DFT results

compound; case; method; remark; result
amorphous SiO2 with 4.1 OH per nm²; "band of the Si-O stretch of OH bonded to Si (mixed with the bend of OH bonded to Si; motion of the slab's own bonds; one mode per cell) at the reacting site before the step O-H* + O-Hf(NEtMe)3* → (O)2Hf(NEtMe)2* + HNEtMe (earlier: Hf(NEtMe)4 binds at O-H and loses NEtMe as HNEtMe), 1.5 nm² cell"; r2SCAN+rVV10; one small patch, and a learned potential made the glass; "mean length of the bonds involved in the stretch 1.599 Å; Cartesian IFC between the bonded atoms in the bond direction 30.2 eV/Å²; contrib. of named motion to band 39 %"
Si (001) (2×1 phase, H-capped elsewhere); "band of the B-Cl stretch of Cl bonded to B (mixed with the Si-B stretch of B bonded to two Cl and Si; one mode per cell) at the reacting site after the step BCl3(g) → BCl2* + Cl* (at the two atoms of one dimer (bare Si and bare Si)), A_cell = 2.4 nm²"; rev-vdW-DF2; the product may have lower forms; mean length of the bonds involved in the stretch 1.759 Å